A nearest-neighbor Sn(C)–O(C) pair in cubic diamond (carbon) (charge +1, spin 1/2, about Cs symmetry, nucleus: C with 4 C at 1.49 to 1.55 Å, 1.49 Å from the atom with the most spin, mean of 2 alike) was studied in r2SCAN on HSE06 geometries (remark: in a test radical the isotropic part was over 25% off the all-electron value), where its A_iso(¹³C) equals -23.8 MHz and its anisotropic ¹³C HFC A_aniso (A∥ = A_iso + 2A_aniso) equals 2.02 MHz.
Within HSE06, a nearest-neighbor Ge(Si)–Al(Si) pair in 4H-carborundum (4H polytype, charge 0, spin 1/2, on the hexagonal site of Si and the hexagonal site of Si, about C1 symmetry, nucleus: C with 2 Si at 1.84 to 1.85 Å, 1 Ge at 1.95 Å and 1 Al at 1.99 Å, 3.17 Å from the atom with the most spin) (remark: probably depends on the cell's size) is found to have an A_iso(¹³C) of 15.1 MHz, an anisotropic ¹³C HFC A_aniso (A∥ = A_iso + 2A_aniso) of 16.7 MHz, a Voronoi atomic spin population ρ of 0.162 electrons, a s-projected spin magnetization within the atom's PAW sphere of 0.005 electrons and a p-orbital spin population in the atom's PAW sphere of 0.094 electrons.